DFT results

## diamond-cubic Ge (Fd-3m)
MS2 results
remark: doubtful: it includes the strain energy of another functional's geometry
relative energy vs. the P43212 polymorph: -127.2 meV atom⁻¹

## stishovite (SiO2)
BKS (force field) results
relative energy vs. the P43212 polymorph: -107.5 meV atom⁻¹